[r2SCAN] Ga12RhCa2 [P4/mmm, no. 123]: density of states at the Fermi level = 0.29 per eV per atom
[r2SCAN] ZnNiCo2C [P4/mmm, no. 123]: density of states at the Fermi level = 0.16 per eV per atom
[r2SCAN] In3Ga7Sn2 [P2/m]: density of states at the Fermi level = 0.43 per eV per atom
[r2SCAN] Os3Re [P63/mmc, no. 194]: density of states at the Fermi level = 0.55 per eV per atom
[r2SCAN] Pt12Mn3Ti [P4/mmm, no. 123]: density of states at the Fermi level = 0.72 per eV per atom
[r2SCAN] GaCuV [I4mm, no. 107]: density of states at the Fermi level = 0.41 per eV per atom
[r2SCAN] RhZnIn2 [P63/mmc]: density of states at the Fermi level = 0.21 per eV per atom
[r²SCAN+rVV10] U2MnCs2Te6 [C2/m, no. 12]: density of states at the Fermi level = 0.18 per eV per atom
[r2SCAN] Al2Pd2Y [P4/nmm, no. 129]: density of states at the Fermi level = 0.65 per eV per atom
[r2SCAN] Pt3Ir3Ti2 [Pmmm, no. 47]: density of states at the Fermi level = 0.43 per eV per atom
[r2SCAN] MgZn2-type Tc2Tb: density of states at the Fermi level = 1.12 per eV per atom
[r2SCAN] NpCuCeS4 [P21/m, no. 11]: density of states at the Fermi level = 0.31 per eV per atom
[r2SCAN] FeAl3 (iron trialuminide) [Cmcm, no. 63]: density of states at the Fermi level = 0.34 per eV per atom
[r2SCAN] Sn2RuLa8 [C2/m, no. 12]: density of states at the Fermi level = 1.02 per eV per atom
[r²SCAN+rVV10] YSrBa2S4 [P2/m, no. 10]: density of states at the Fermi level = 0.23 per eV per atom
[r2SCAN] Zn2AgPd3Mg3 [P-62m, no. 189]: density of states at the Fermi level = 0.31 per eV per atom
[r2SCAN] Al2Ru3Pr5 [I213, no. 199]: density of states at the Fermi level = 0.61 per eV per atom
[r2SCAN] ZnIrMg6 [I4/mmm, no. 139]: density of states at the Fermi level = 0.28 per eV per atom
[r²SCAN+U] PtCuLiO4 [Imma, no. 74]: density of states at the Fermi level = 0.38 per eV per atom
[r2SCAN] Mo2N (dimolybdenum nitride) [P63/mmc, no. 194]: density of states at the Fermi level = 0.80 per eV per atom
[r2SCAN] CuNa2K3F9 [P21/m, no. 11]: density of states at the Fermi level = 0.43 per eV per atom
[r²SCAN+rVV10] AmCuCsS3 [Cmcm, no. 63]: density of states at the Fermi level = 0.41 per eV per atom
[r2SCAN] Rh9MnV2 [P4/mmm, no. 123]: density of states at the Fermi level = 0.75 per eV per atom
[r2SCAN] La2Pd4Ga3Sb [P-4m2]: density of states at the Fermi level = 0.59 per eV per atom
[r²SCAN+rVV10] RbN2H6Se [C2/c, no. 15]: density of states at the Fermi level = 0.009 per eV per atom
[r2SCAN] Zn3CuY [Cmcm, no. 63]: density of states at the Fermi level = 0.51 per eV per atom
[r2SCAN] SnTiIr2 [I4/mmm, no. 139]: density of states at the Fermi level = 0.15 per eV per atom
[r2SCAN] GaCr5 [Cmmm, no. 65]: density of states at the Fermi level = 0.038 per eV per atom
[r2SCAN] AuAg5Ca6 [Cmmm, no. 65]: density of states at the Fermi level = 0.80 per eV per atom
[r2SCAN] SnPdSe2 [Pmn21, no. 31]: density of states at the Fermi level = 0.23 per eV per atom
[r2SCAN] NiPd4Au [Pmmm]: density of states at the Fermi level = 0.90 per eV per atom
[r2SCAN] Ni6Nb2Ta5 [R-3m, no. 166]: density of states at the Fermi level = 1.04 per eV per atom